At the r2SCAN+rVV10 level, Au3CoNi2O6 (space group C2/m) (remark: not the ground state) shows a magnetic moment of 0.17 μB per atom.

At the r2SCAN level, Mg3Sc4Al (space group P4/mmm) shows a resistivity from phonons at 300 K (in the basal plane) of 36.11 μΩ cm, a resistivity from phonons at 300 K (along c) of 52.53 μΩ cm, an electron-phonon coupling constant λ of 0.329 and an electrons' mean free path at 300 K of 4.650 nm.

At the r2SCAN level, LaMnFeSn2 (space group I-4m2) (remark: not the ground state) shows a formation energy of -0.33 eV per atom.

At the MACE-MPA-0 (machine-learned potential) level, Y2AgSi (space group Amm2) shows a formation energy of -0.54 eV per atom.

At the PBEsol level, ScTlSnBr6 (space group P312) (under uniaxial strain of +1.5% in the [1-100] direction) shows a mean electronic relative permittivity of 4.693 and a long-wavelength refractive index (mean over directions) of 2.166.

At the r2SCAN+D3(BJ)-ATM level, Ti5HfCN5 (space group P3m1) shows a volume of 9.9 Å³ per atom.

At the r2SCAN level, BeHgS2 (space group Cm) shows a lowest optical phonon at the zone centre (negative if imaginary) of 21.44 cm⁻¹, a mean electronic relative permittivity of 6.718 and a long-wavelength refractive index (mean over directions) of 2.592.

According to rev-vdW-DF2, Y2BiO2 (space group I4/mmm) (remark: without LO-TO splitting) has a highest zone-center phonon of 529 cm⁻¹.